First-principles data

| crystal | space group | system | functional | result |
|---|---|---|---|---|
| monoclinic HfTeS | P2/m, #10 | temperature: 600, bands: hse06, doping: 20 | r2SCAN's bands fitted to HSE06's (with spin-orbit coupling) | band gap Eg used in the calculation (HSE06 including spin–orbit interaction, overlap counted as negative) 0.08 eV |
| Na2O | Fm-3m | temperature: 300, grain: 20, mass of: Na, mass: 6.9 | Boltzmann equation in the hybrid HSE06, with Na's mass set to 6.9 | relative coherence contribution to the lattice thermal conductivity at 300 K (BTE, HSE06, mass of one element modified) 4.69 %; HSE06-BTE ratio of four-phonon to total scattering for heat-conducting modes at T = 300 K, with the mass of one atomic species altered 13.0 %; κL-weighted median phonon MFP at 300 K (HSE06 BTE, one element's atomic mass modified) 8.6 nm; HSE06 phonon BTE thermal conductivity in the a direction at 300 K with a modified mass for one atomic species 10.89 W m⁻¹ K⁻¹; BTE-calculated LTC along the b axis at 300 K using the HSE06 hybrid functional with one element assigned a different mass 10.89 W m⁻¹ K⁻¹; κ_lat,c (300 K, BTE, HSE06, mass substitution on one element) 10.89 W m⁻¹ K⁻¹ |